AMSET (on r²SCAN's bands) gives Ag2ZnSnTe4 [I-4] (wavelength: 840, thickness: 500, diameter: 5, bias: 0, gap: HSE06, bands: semilocal) an electron mobility in the photodiode of 3113.7 cm² V⁻¹ s⁻¹ and a hole drift mobility in the photodiode of 187.7 cm² V⁻¹ s⁻¹.

HSE06 fit to orders, Monte Carlo predicts that double perovskite NiMnIn<sub>2</sub>O<sub>6</sub> (transition: Curie) has a Curie temperature from HSE06 energy mapping of 74 K.

r²SCANh gives BaGe<sub>2</sub>O<sub>5</sub> [Cmce] (remark: without LO-TO splitting) a highest-frequency Γ mode without LO–TO splitting of 911 cm^-1.

r²SCAN's bands fitted to HSE06's (with spin-orbit coupling) gives Mg<sub>3</sub>Te<sub>2</sub>Se [Cc] a SOC-included HSE06 gap of the input bands of 2.98 eV.